{"compound": "Si: silicon with 1 B and 1 P added, and 4 Si removed, structure 37e221", "method": "PBEsol", "ΔE vs. initial structure [eV]": -0.30}
{"compound": "HfO2: polar orthorhombic HfO2 with 1 O and 2 Ti added, and 2 Hf removed, in charge state −2, structure 7c2b70", "method": "PBEsol", "ΔE vs. initial structure [eV]": -0.14}
{"compound": "GaN: GaN with 1 C, 1 Si and 2 H added, and 1 Ga removed, in charge state +2, structure 075f81", "method": "PBEsol", "ΔE vs. initial structure [eV]": -4.31}
{"compound": "AlN: AlN with 1 O and 2 Si added, and 2 Al removed, in charge state −2, structure 590512", "method": "PBEsol", "ΔE vs. initial structure [eV]": -1.10}